formula; case; theory; remark; dissolution energy (referenced to the free gas, negative if favorable) [eV]
amorphous carbon-doped silicon oxide (SiCOH) with a methyl/Si molar ratio of two thirds (represented by Si27C18O45H54); one CH4 molecule, at one cell's lowest site, centred 2.58 Å from the nearest atom of the undisturbed glass, closest contact H to H 2.34 Å; PBE0-D3(BJ) on r2SCAN+rVV10 geometries; "not checked against measurements; the glass is a bond-switching model"; -0.21